Simulation summary

## Cd<sub>3</sub>Zn<sub>2</sub>S<sub>3</sub>Se<sub>2</sub>(11-20) surface in R3m, no. 160, 6.1 Å thin film
r2SCAN+D3(BJ) results
electron affinity (EA): 3.82 eV

## Sn2GeSiO8 in Imm2
PBE+D3 results
theoretical largest eigenvalue gap in the neighborhood of the Fermi level: 1.742 eV
theoretical energy separation between the highest filled and lowest empty states: 1.742 eV

## Mg<sub>2</sub>ZnCl<sub>6</sub> in C2/m, no. 12, nanosheet, 2 layers thick
HSE06@PBE results
electron affinity (EA): 2.76 eV

## CuPt-ordered GaAlAs<sub>2</sub>(11-20) surface, 10.0 Å thin film
DFT-r2SCAN results
theoretical band-gap energy: 1.04 eV

## V3TaNb2C6 in P-6
DFT-PBE results
near-Fermi-level density of states (DOS, window half-width ≈ 0.4 eV): 0.515 states/eV per atom

## AgCu2Sn in P-6m2
DFT-r2SCAN results
average volume per atom: 17.8 Å³ per atom

## Ti(0001) surface in P6/mmm, no. 191, 3.7 Å thin film
DFT-PBE results
near-Fermi-level density of states (DOS, window half-width ≈ 0.2 eV): 2.000 states/eV per atom

## NbNi3 in Pmmn, (100) surface, 4.2 Å film
DFT-PBEsol results
mean NN distance: 2.425 Å
slab thickness between the outermost nuclei: 2.078 Å
shortest interatomic contact: 2.410 Å

## Co<sub>3</sub>Al<sub>4</sub>(0 1 0) surface in Cm, no. 8, 5.4 Å thin film
EAM (force field) results
surface energy γ: 1.50 J/m2

## MoSSe in P-3m1, no. 164, nanosheet, 5 layers thick
PBE+D3(BJ) results
mean NN distance: 2.445 Å
thickness d from the bottommost to the topmost atom: 28.20 Å
average interlayer spacing: 6.237 Å

## HfN(10-10) surface in P6<sub>3</sub>/mmc, no. 194, 10.8 Å thin film
DFT (LDA) results
remark: doubtful: it includes the strain energy of another functional's geometry
surface energy γ: 2.80 J/m2

## ZrSSe in R3m, no. 160
LDA (VWN) results
average Fermi velocity: 1.853 10⁵ m/s

## HfTaSi in Pnma, no. 62, neutral Hf vacancy defect, 24-atom supercell
DFT-PBE results
near-Fermi-level density of states (DOS, window half-width ≈ 0.4 eV): 0.607 states/eV per atom

## MgMnMo<sub>2</sub>N<sub>4</sub> in P-3m1, no. 164, C atom occupying a N lattice site (next to 3 Mn and 3 Mo), with 25% carbon
DFT-HSE06 results
M<sub>tot</sub> per cell: 4 Bohr magnetons
maximum site-projected spin moment: 3.579 Bohr magnetons

## Mg3Au, (0001) film, about 8 Å thick
LDA+SOC results
near-Fermi-level density of states (DOS, window half-width ≈ 0.2 eV): 0.393 states/eV per atom

## CaCdF4 in P4/mmm, (101) surface, 9.5 Å film
PET-MAD-S 1.6 (machine-learned potential) results
surface energy γ: 0.50 J/m2

## Cu<sub>5</sub>Zn(10-10) surface in P-3m1, no. 164, 8.8 Å thin film
DFT-PBEsol results
E<sub>vac</sub> − E<sub>F</sub>: 4.54 eV

## Ta<sub>2</sub>O<sub>5</sub> in Cmmm, no. 65, Hf atom occupying a Ta lattice site, substitution level 1/8
PET-OMat-S (machine-learned potential) results
energy of substitution: -0.17 eV

## W<sub>3</sub>S<sub>4</sub>Se<sub>2</sub> in Cm, no. 8
GLLB-SC results
electron effective mass: 0.54 m₀

## PtPdGe<sub>2</sub>(0 1 0) surface in Pmn2<sub>1</sub>, no. 31, 11.4 Å thin film
DFT-PBE results
near-Fermi-level density of states (DOS, window half-width ≈ 0.2 eV): 0.353 states/eV per atom

## GeSc2SeTe3 in Imm2
HSEsol results
remark: doubtful: the step to a band edge, which was taken from another method's bands, may not hold here
theoretical band-gap energy: 0.65 eV

## PbSiGe<sub>2</sub> in R3m, no. 160, neutral H interstitial defect, 28-atom supercell
DFT (LDA) results
near-Fermi-level density of states (DOS, window half-width ≈ 0.4 eV): 0.217 states/eV per atom

## K<sub>2</sub>ClBr(10-10) surface in R-3m, no. 166, 6.4 Å thin film
HSE06@PBE results
theoretical smallest direct gap: 4.678 eV

## TaNbN<sub>2</sub> in P-6m2, no. 187
PET-OMAD-S (machine-learned potential) results
G<sub>Hill</sub>: 180.2 GPa
VRH Young's modulus: 451.7 GPa
second-order elastic constant C<sub>11</sub>: 527.4 GPa
second-order elastic constant C<sub>12</sub>: 202.3 GPa
second-order elastic constant C<sub>13</sub>: 187.8 GPa
second-order elastic constant C<sub>33</sub>: 538.5 GPa

## Ga<sub>3</sub>P<sub>2</sub>As(1 0 0) surface in I-4m2, no. 119, 5.8 Å thin film
DFT (LDA) results
E<sub>vac</sub> − E<sub>VBM</sub>: 5.35 eV

## In<sub>3</sub>Al<sub>3</sub>P<sub>3</sub>Sb<sub>2</sub>As in Pmm2, no. 25
DFT-PBE results
theoretical band-gap energy: 0.00 eV

## Co<sub>2</sub>HfSi<sub>2</sub>(1 0 0) surface in I4/mmm, no. 139, 7.4 Å thin film
DFT-PBEsol results
near-Fermi-level density of states (DOS, window half-width ≈ 0.2 eV): 0.975 states/eV per atom

## YSc<sub>3</sub>B<sub>8</sub> in P6/mmm, no. 191, N atom occupying a B lattice site (site 1 of 2), substitution level 1/16
DFT-PBEsol results
near-Fermi-level density of states (DOS, window half-width ≈ 0.4 eV): 0.283 states/eV per atom

## TlGaSSe, neutral S-on-Se antisite in a sheet, 36-atom cell, from the pure elements
PET-MAD-S 1.6 (machine-learned potential) results
formation enthalpy: -0.12 eV

## GaTe, neutral Te-on-Ga antisite in a sheet, 36-atom supercell
DFT-r2SCAN results
remark: doubtful
E<sub>vac</sub> − E<sub>F</sub>: 4.82 eV

## Al<sub>4</sub>GeO<sub>8</sub> in C2/m, no. 12, neutral Al vacancy defect (4-fold site), 26-atom supercell
mBJ results
theoretical energy separation between the highest filled and lowest empty states: 2.577 eV

## GeSc2Se2Te2 in Imm2, In substituting for Ge, 1 in 5
r2SCAN+D3(BJ)-ATM results
theoretical largest eigenvalue gap in the neighborhood of the Fermi level: 0.231 eV
theoretical energy separation between the highest filled and lowest empty states: 0.000 eV